First-principles data

[DFT-PBEsol] trigonal LaYCu2O4 (space group P-3m1): static relative permittivity = 12.3
[DFT-PBEsol] rhombohedral CsIF6 (space group R-3): theoretical electronic band gap = 4.10 eV
[PET-OMAD-S (machine-learned potential)] rhombohedral ordered Ga0.5Al0.5P (space group R3m), +1.5% isotropic strain within the (0001) plane (remark: without LO-TO splitting): highest-frequency Γ mode without LO–TO splitting = 418 1/cm
[DFT-r2SCAN] orthorhombic perovskite LaGaO3, -0.75% isotropic strain within the (001) plane (remark: without LO-TO splitting): highest-frequency Γ mode without LO–TO splitting = 721 1/cm